First-principles data

We ran r2SCAN+rVV10 on the etch step (*O)SiF3 + HF(g) → *OH + SiF4(g) (HF breaking the last Si-O back bond; once the site has reacted with 3 HF) on adsorbate-free α-quartz SiO$_2$(0001) terminated by siloxane bridges (1.44 nm² cell) (remark: one edge is a state of the slab's back) and found that its lowest unoccupied level of the slab (after the step, with any gaseous product gone, relative to vacuum) is -2.16 eV.
We ran r2SCAN+rVV10 on the reaction H2(g) + CH3* → H* + CH4(g) (exchange with a surface group; the molecule's H atom bonds to the surface group's C atom, and the rest of the molecule stays on the surface) at a surface Ga atom on (110) surface of GaP, otherwise clean (a neighbouring P bears H, 1.25 nm² cell) (remark: its k-points omit Γ, so the gap may be too wide) and found that its lowest unoccupied level of the slab (after the step, with any gaseous product gone, relative to vacuum) is -3.81 eV.
We ran HSE06-D3(BJ)//r2SCAN+rVV10 on the reaction N-H* + Zr(MeCp)2Me(OMe) → N-Zr(MeCp)2(OMe)* + CH4 (first ligand exchange) on β-Si$_3$N$_4$(0001) slab with 6.0 NH$_2$ and 6.0 NH surface sites per nm² (1.50 nm² cell) and found that its lowest unoccupied level of the slab (after the step, with any gaseous product gone, relative to vacuum) is -0.77 eV.
We ran HSE06-D3(BJ)//r2SCAN+rVV10 on the etch step (*Ge)GeH2(OH) + H2O(g) → *GeH + GeH2(OH)2(g) (H2O breaking the last Ge-Ge back bond) on hydrogen-terminated germanium (111) with one Ge-H bond per top-layer atom (1.25 nm² cell) (remark: its k-points omit Γ, so the gap may be too wide) and found that its lowest unoccupied level of the slab (after the step, with any gaseous product gone, relative to vacuum) is -3.05 eV.
When the reaction Ga(C2H5)2* → GaC2H5* + H* + C2H4(g) (β-hydride elimination; the group's β H atom goes to a surface Ge atom that is three or more bonds from its site) at the two atoms of one dimer (Ge-Ga(C2H5)2 and Ge-H) on otherwise clean Si(001)-2×1, with its top layer of Ge (2.36 nm² cell) is calculated with HSE06-D3(BJ)//r2SCAN+rVV10 (remark: its k-points omit Γ, so the gap may be too wide; the surface rearranged as it relaxed), the lowest unoccupied level of the slab (after the step, with any gaseous product gone, relative to vacuum) is -3.97 eV.